Simulation summary

Task: estimate the r2SCAN+rVV10 result for a surface Hf atom (bonded to 5 O, and to O of the adsorbate; 2.0 Å below the adsorbate-free surface's top heavy atom) beside intact adsorbed EtOH on clean amorphous HfO2 surface (coverage 0.84 × 10¹⁴ cm⁻²) (remark: one small patch, and a learned potential made the glass; at best metastable, as a reacted form is lower).
Answer: minimum Hf–O bond length 1.97 Å, largest bond length d(Hf–O) 2.18 Å and r(Hf_surf–O_ads) 2.14 Å